Q: What does r²SCAN give for ZrTiO4 (zirconium titanate) (P2/c, monoclinic)?
A: The static ε_r is 28.6.
Measurements on ZrTiO4 (alpha-PbO2 type, Pbcn) find a static permittivity of 42.4 (ceramic, at 8.3 GHz).

Task: estimate the HSE06 result for OsAsP (Pmn2_1, orthorhombic).
Answer: calculated E_g 1.37 eV